Simulation summary

HSE run on Ir2NiSn (space group P4/mmm, tetragonal) finished: lowest q = 0 optical phonon frequency ν_opt (minus sign if imaginary) = 98.21 cm^-1
HSE run on La2Rh4PdBi3 (space group P-4m2, tetragonal) finished: lowest q = 0 optical phonon frequency ν_opt (minus sign if imaginary) = 39.12 cm^-1